r2SCAN+rVV10//rev-vdW-DF2 gives the loss of one H atom from adsorbed Pt(CH$_2$CHCH$_2$)$_2$ to the Pt(111) surface, leaving Pt(CH$_2$CHCH$_2$)(CH$_2$CCH$_2$)* and H* (remark: the same calculation in rev-vdW-DF2 missed its lab check) an activation energy (E$_a$) relative to the adsorbed reactant state of 0.71 eV and an E$_{TS}$ relative to the gas-phase reactant of -3.13 eV.

rev-vdW-DF2 gives the surface reaction SiH$_3$Cl* → SiH$_3$* + Cl* on CoSi (100), Co/Si-terminated, carrying 8.5 Cl per nm² beforehand (1.17 nm² cell) (remark: this method missed its lab check on clean surfaces' barriers; the surface itself rearranges; an adsorbed state may be short-lived; the saddle has no imaginary mode on a rigid slab; the layer rearranges into a higher form than its reference, and a lower one may exist) an activation energy (E$_a$) relative to the adsorbed reactant state of 3.25 eV.

RPBE//rev-vdW-DF2 gives the reaction N2H4* → 2 NH2* on Ru(0001) precovered with 2.9 PF3 per nm² (1.02 nm² cell) an activation energy (E$_a$) relative to the adsorbed reactant state of 0.46 eV, an E$_{TS}$ − E(separately adsorbed products) of 1.91 eV and a TS energy shift, covered minus clean surface, gas-referenced of -0.05 eV.

rev-vdW-DF2 gives the reaction Ir(C2H4)2(acac)* → Ir(C2H4)(acac)* + C2H4* on Ir(111) precovered with 2.5 acac per nm² (1.61 nm² cell, acac: acetylacetonate) (remark: this method missed its lab check on clean surfaces' barriers; the barrier may be far too high, as the path may not begin at the reactant's lowest pose) an activation energy (E$_a$) relative to the adsorbed reactant state of 1.68 eV and an E$_{TS}$ relative to the gas-phase reactant of 0.78 eV.

r2SCAN+rVV10//rev-vdW-DF2 gives the splitting of surface-bound SiH$_2$N(CH$_3$)$_2$ into surface-bound SiHN(CH$_3$)$_2$ and one hydrogen adatom on the molybdenum/silicon-terminated (110) face of tetragonal MoSi$_2$ (remark: the same calculation in rev-vdW-DF2 missed its lab check) an activation energy (E$_a$) relative to the adsorbed reactant state of 0.33 eV.

rev-vdW-DF2 gives the reaction Co(tmeda)Cl2* → Co(CH3N(CH3)CH2CHN(CH3)CH3)Cl2* + H* on Si-terminated CoSi2(111) precovered with 8.1 Cl per nm² (1.49 nm² cell, tmeda: tetramethylethylenediamine) (remark: this method missed its lab check on clean surfaces' barriers; the surface itself rearranges; the barrier may be far too high, as the path may not begin at the reactant's lowest pose) an activation energy (E$_a$) relative to the adsorbed reactant state of 2.35 eV.

r2SCAN+rVV10//rev-vdW-DF2 gives the reaction Ti(N(CH3)2)4* → Ti(N(CH3)2)3* + N(CH3)2* on Si-terminated C54-TiSi2(111) precovered with 3.9 N(CH3)2 per nm² (1.82 nm² cell) (remark: the same calculation in rev-vdW-DF2 missed its lab check on clean surfaces' barriers; the search may have missed a lower arrangement of the layer) an activation energy (E$_a$) relative to the adsorbed reactant state of 2.34 eV and an E$_{TS}$ relative to the gas-phase reactant of 1.71 eV.

r2SCAN+rVV10//rev-vdW-DF2 predicts that the elementary step SiHCl$_3$* → SiCl$_3$* + H* on δ-phase Ni$_2$Si(100) in the b < a < c axis setting (Ni termination) with Cl pre-adsorbed at 5.7 per nm² (1.05 nm² cell) (remark: the same calculation in rev-vdW-DF2 missed its lab check on clean surfaces' barriers) has an activation energy (E$_a$) relative to the adsorbed reactant state of 0.22 eV, an E$_{TS}$ relative to the gas-phase reactant of -0.96 eV and a TS energy shift, covered minus clean surface, gas-referenced of 0.79 eV.

RPBE//rev-vdW-DF2 predicts that the reaction AlCl* → Al* + Cl* on Al/Cu-terminated θ-CuAl2(101) has an activation energy (E$_a$) relative to the adsorbed reactant state of 0.57 eV and an E$_{TS}$ relative to the gas-phase reactant of -1.12 eV.

optB88-vdW//rev-vdW-DF2 predicts that CHOH* → COH* + H* on Hf/N-terminated HfN(100) (remark: the same calculation in rev-vdW-DF2 missed its lab check) has an activation energy (E$_a$) relative to the adsorbed reactant state of 1.28 eV.

RPBE//rev-vdW-DF2 gives the formation of NH$_2$NH* and H* from N$_2$H$_4$* on the Rh(111) slab with Cp preadsorbed at a surface density of 1.3 nm⁻² (1.57 nm² cell) an activation energy (E$_a$) relative to the adsorbed reactant state of 0.78 eV and an E$_{TS}$ − E(separately adsorbed products) of 1.07 eV.

RPBE//rev-vdW-DF2 gives the dissociation of adsorbed Al(C2H5)Cl2 into adsorbed AlCl2 and C2H5 on the Al-terminated NiAl(100) surface an activation energy (E$_a$) relative to the adsorbed reactant state of 0.72 eV and an E$_{TS}$ relative to the gas-phase reactant of -0.98 eV.